Crystal & Case & Functional & Remark & log10 permeability coefficient (mol m⁻¹ s⁻¹ Pa⁻¹) for that cell at 25 °C, dilute gas & log10 permeability coefficient (mol m⁻¹ s⁻¹ Pa⁻¹) for that cell at 200 °C, dilute gas & log10 permeability coefficient (mol m⁻¹ s⁻¹ Pa⁻¹) for that cell at 400 °C, dilute gas & log10 permeability coefficient (mol m⁻¹ s⁻¹ Pa⁻¹) for that cell at 900 °C, dilute gas \\
\hline
amorphous SiO2 & one triplet O2 molecule, at one cell's bottleneck, in a ring of 9 Si and 9 O atoms, centred 2.66 Å from the nearest atom of the undisturbed glass, closest contact O to O 2.73 Å & transition-state theory on r2SCAN+rVV10 & not checked against measurements; a learned potential made the glass; the search can miss sites where the gas takes an electron or reacts; uncertain by an order of magnitude or more & -13.3 & -13.6 & -13.7 & -13.7 \\